First-principles data

DFT-PBE gives TiZrSr2O6 [#123] ((2,2) superlattice) a volume of 13.5 Å³ per atom.

PET-OMat-S (machine-learned potential) gives SnGe3Se2S2 [#6] ((1,1) superlattice) an energy of formation of -0.26 eV per atom.

DFT-PBEsol gives ZrSc2As2SeS [#25] ((2,2) superlattice) a mean distance from Se to its 4 nearest neighbours of 2.676 Å.

DFT-PBEsol gives C15 V2Zr a density of states within about 0.4 eV of the Fermi level of 1.805 states/eV per atom.

MACE-MPA-0 (machine-learned potential) predicts that Ta4MoWCo2 [P4/mmm] (1 + 1 superlattice) has an energy of formation of -0.11 eV per atom.

DFT (LDA) predicts that PdNiCo6 [#25] ((1,1) superlattice) (remark: doubtful: it includes the strain energy of another functional's geometry) has an energy of formation of 0.06 eV per atom.

DFT-PBE gives tetragonal PbTiO3 [P4mm] a calculated band gap of 1.92 eV.

optB88-vdW gives Pd2SiGe [#14] ((2,2) superlattice) a density of states within about 0.4 eV of the Fermi level of 0.312 states/eV per atom.

PBE+D3(BJ) gives a 2D sheet of BiSbSeTe2 (two monolayers stacked with a 180° twist, tellurium above selenium) a binding energy of the two layers of 0.230 J/m².

DFT-PBE gives α-FeSO4 [#63] a largest spin moment on one atom of 3.344 μB. In experiments on it, the ordered moment is 4.1 μB (CrVO4 type, for Fe).

MACE-MPA-0 (machine-learned potential) gives Cu4O2SeS [#3] ((1,1) superlattice) (remark: doubtful) a bulk modulus of 85 GPa.

SevenNet-0 (machine-learned potential) gives Rh2Pt3CoFe2 [#25] an energy of formation of -0.12 eV per atom.

SCAN gives HfSi2C3 [#186] an energy of formation of -0.18 eV per atom.

PBE+D3(BJ) predicts that a 2D sheet of In2SeS (bilayer, parallel stacking, Se over S) (remark: doubtful) has an ionization potential of 6.17 eV.

DFT (r2SCAN) gives Mg3CdSe4 [#8] a mean electron mass of 0.19 electron masses.

revPBE gives Hf2S2TeSe [#156] ((1,1) superlattice) a density of states within about 0.4 eV of the Fermi level of 0.170 states/eV per atom.